r2SCAN with the gap of HSE06, with independent particles gives the calcium lanthanum oxide CaLa2O4 (space group #64) an optical constant k of the film at 193 nm of 0.59 and a film refractive index at 193 nm of 2.86.
r2SCAN+U+rVV10 predicts that Ca2CuP2O8 (space group #2) has a ΔEf of -2.7 eV atom⁻¹.
r2SCAN+U gives the yttrium tungsten oxide Y5W2O12 (space group #12) a calculated EP at the smallest direct gap of 0.00 eV, a calculated offset of the absorption edge above Eg of 0.23 eV, a Δn at 589 nm of 0.527 and an index of refraction at 589 nm of 2.03.
Meep, on PBEsol gives the holmium rhenium carbide Ho2Re2C3 (space group #12) (gap: HSE06) a best focus (BF) difference between two pitches on the photomask of 6.4 nm and a dense-line contrast of the mask of 95.2 %.
r2SCAN meta-GGA gives the niobium copper silicide Nb4CuSi (space group #124) a ΔEf of -0.3 eV atom⁻¹.
HSE06 hybrid DFT gives indium(III) selenide (space group #9) a calculated bandgap of 1.5 eV. Experiment gives In2Se3 (phase not stated) a band gap of 1.3 eV (indirect, bulk).
Boltzmann equation in r2SCAN+rVV10 predicts that the calcium gadolinium telluride CaGd2Te4 (space group #12) (temperature: 300) has a r2SCAN Boltzmann-equation mean phonon linewidth relative to frequency at 300 K of 1.20 % and a proportion of κL due to wave-like phonon tunnelling at 300 K (Boltzmann equation, r2SCAN) of 2.00 %.
HSE06 hybrid DFT predicts that AgBSe2 (space group #9) has a calculated bandgap of 2.5 eV.
r2SCAN meta-GGA gives ullmannite-type NiSbSe a ΔEf of -0.3 eV atom⁻¹.
r2SCAN meta-GGA gives chalcopyrite silver gallium sulfide (space group #122) a calculated min. direct gap of 1.57 eV. As measured, AgGaS2 (I-42d) has a band gap of 2.73 eV (chalcopyrite, 300 K).
r2SCAN meta-GGA predicts that the cerium osmium boride CeOs4B4 (space group #86) has a ΔEf of -0.5 eV atom⁻¹.
r2SCAN+rVV10 predicts that the mercury cadmium telluride HgCd3Te4 (space group #121) has a shear modulus of 14 GPa and an E of 37 GPa.
Boltzmann equation in r2SCAN gives GaMg2SbO6 (space group #146) (temperature: 300, grain: 20) a mean κ_lat at T = 300 K obtained by solving the phonon Boltzmann equation with r2SCAN force constants of 10.96 W/m·K, a smallest principal value of the lattice thermal conductivity tensor at 300 K from the Boltzmann transport equation with r²SCAN of 10.30 W/m·K, a r2SCAN Boltzmann-transport lattice thermal conductivity anisotropy (highest/lowest direction) at 300 K of 1.10, a r2SCAN Boltzmann-equation mean phonon linewidth relative to frequency at 300 K of 1.41 %, a proportion of κL due to wave-like phonon tunnelling at 300 K (Boltzmann equation, r2SCAN) of 2.93 % and an average lattice thermal conductivity at 300 K for a grain size of 20 nm (r2SCAN) of 3.63 W/m·K.
r2SCAN+rVV10 gives thallium arsenic selenide (space group #160) a K0 of 25 GPa.
r2SCAN meta-GGA predicts that Hf4NiP (space group I422) has a current spin polarization (I_maj − I_min)/(I_maj + I_min) of 0.00 %, a ħω_p (minimum over directions) of 2.66 eV, a highest Drude plasma frequency along any direction of 3.12 eV, a ρ0λ of 16.1 10⁻¹⁶ Ω m², a resistivity × electron MFP, best axis of 14.7 10⁻¹⁶ Ω m² and a product of bulk resistivity and mean free path along the least favourable axis of 16.8 10⁻¹⁶ Ω m².
Boltzmann equation in the hybrid HSE06 gives Ti2O9P2 (space group #12) a relative weight of the Wigner coherence term in κ_lat at 300 K (BTE with the HSE06 hybrid functional) of 12.57 %, a max-to-min anisotropy ratio of the phonon thermal conductivity at 300 K from HSE06 BTE calculations of 2.66, a HSE06-BTE phonon thermal conductivity at 300 K, minimised over all directions of 2.91 W/m·K, an average phonon linewidth-to-frequency ratio at 300 K from the Boltzmann transport equation with HSE06 of 2.00 % and an average lattice thermal conductivity at 300 K (HSE06) of 4.81 W/m·K.